First-principles data

Na2PbHfSe4 (P2/m) | LDA (remark: doubtful: it includes the strain energy of another functional's geometry) | enthalpy of formation: -1.1 eV per atom
Pb₃BeS₄ (P4/mmm, No. 123) | MS-B86bl | enthalpy of formation: -0.3 eV per atom
Sc₂Mn₂CSi₂ (C2/m, No. 12), ferromagnetic | r²SCAN | enthalpy of formation: -0.6 eV per atom
HfTiNi (Pnma, No. 62) | HSE06 | enthalpy of formation: -0.3 eV per atom
Mg₄BiSe₂Cl (I4/mmm, No. 139) | r²SCAN | enthalpy of formation: -1.1 eV per atom
Zr₅Ir₄Co (P4/mmm, No. 123) | r²SCAN (remark: doubtful: it includes the strain energy of another functional's geometry) | enthalpy of formation: -0.8 eV per atom
CaMg2Ru (Cmcm) | SevenNet-l3i5 (machine-learned potential) | enthalpy of formation: 0.0 eV per atom
Mg₃ZnPb₂S₄Se₂ (P1, No. 1) | HSE06 (remark: doubtful: it includes the strain energy of another functional's geometry) | enthalpy of formation: -1.0 eV per atom
Sr₂AgBi (P4/mmm, No. 123), initial symmetry P4/mmm, configuration 1 | AM05 (remark: doubtful: it includes the strain energy of another functional's geometry) | enthalpy of formation: -0.5 eV per atom
Cs₃RbSe₂ (Fmmm, No. 69) | PBEsol | enthalpy of formation: -1.1 eV per atom
In₃Al₃As₄P₂ (Cm, No. 8) | r2SCAN-L (remark: doubtful: it includes the strain energy of another functional's geometry) | enthalpy of formation: -0.5 eV per atom
Ni₂PdCuIn₈ (P422, No. 89) | rVV10 (remark: doubtful: it includes the strain energy of another functional's geometry) | enthalpy of formation: -0.1 eV per atom
C₆H₉TlF₃NO (P2₁/c, No. 14) | vdW-DF-C09 | enthalpy of formation: -0.5 eV per atom
β-Zn2V2O7 (C2/m) | LAK (remark: doubtful: it includes the strain energy of another functional's geometry) | enthalpy of formation: -2.4 eV per atom
FeNi6Zn (P4/mmm) | WC (remark: doubtful: it includes the strain energy of another functional's geometry) | enthalpy of formation: -0.1 eV per atom
HgO (P63mc) | PBEsol | enthalpy of formation: -0.2 eV per atom; vs measured: HgO (yellow, orthorhombic, Pnma): formation enthalpy -90.83 kJ/mol (298 K)
Ta₂NbW₅ (Cmmm, No. 65) | rev-vdW-DF2 (remark: doubtful: it includes the strain energy of another functional's geometry) | enthalpy of formation: -0.1 eV per atom
Ba₂Au₂Te₂Se (C2/m, No. 12) | PET-OMat-S (machine-learned potential) | enthalpy of formation: -1.1 eV per atom
CsCrSO₆ (P312, No. 149) | mBEEF (remark: doubtful: it includes the strain energy of another functional's geometry) | enthalpy of formation: -1.5 eV per atom
NbMoSe₄ (Pmmn, No. 59) | r²SCAN (remark: doubtful: it includes the strain energy of another functional's geometry) | enthalpy of formation: -0.9 eV per atom
Cd₄Ga₆O₁₂S (I-43m, No. 217) | r²SCAN | enthalpy of formation: -1.8 eV per atom
LaScAg₂Cd₂P₄ (P3m1, No. 156) | SCAN (remark: doubtful: it includes the strain energy of another functional's geometry) | enthalpy of formation: -0.7 eV per atom
CO2 (Pbcn) | HSE06 (remark: doubtful: it includes the strain energy of another functional's geometry) | enthalpy of formation: -1.3 eV per atom
In₃Al₂P₅ (P4/mmm, No. 123) | PET-OMat-S (machine-learned potential) | enthalpy of formation: 0.1 eV per atom
MgCdGe₂O₄ (Pmm2, No. 25) | r2SCAN+D3(BJ) | enthalpy of formation: -1.5 eV per atom
YSeCl (Pmmn, No. 59) | r2SCAN+D3(BJ) | enthalpy of formation: -2.4 eV per atom
In4SnC2S (P-6m2) | PET-MAD-S 1.6 (machine-learned potential) | enthalpy of formation: 0.5 eV per atom
orthorhombic CsPbBr₃ | PET-OMat-S (machine-learned potential) | enthalpy of formation: -1.5 eV per atom
Ti₄MnCu₃ (P4/mmm, No. 123) | r2SCAN+rVV10 (remark: doubtful: it includes the strain energy of another functional's geometry) | enthalpy of formation: -0.1 eV per atom
Pd2Pt2Ni7 (C2/m) | PET-OMat-S (machine-learned potential) | enthalpy of formation: 0.0 eV per atom
Cs₃Na₃Bi₂ (P3m1, No. 156) | r2SCAN-L (remark: doubtful: it includes the strain energy of another functional's geometry) | enthalpy of formation: -0.4 eV per atom
Cu₄Cd₃SnBi₄ (P-43m, No. 215) | PBEsol+D3(BJ) (remark: doubtful: it includes the strain energy of another functional's geometry) | enthalpy of formation: 0.1 eV per atom